First-principles data

[RPBE] orthorhombic WIr2 (#62), (010) facet, slab: large: E_ads(H) from RPBE = -0.55 eV, DFT-RPBE OH adsorption energy = -0.669 eV, RPBE adsorption energy of H relative to that of OH = 0.12 eV
[r2SCAN meta-GGA] triclinic Al7RhW12O48 (#1): shear modulus of elasticity = 40 GPa, Young's modulus of elasticity = 90 GPa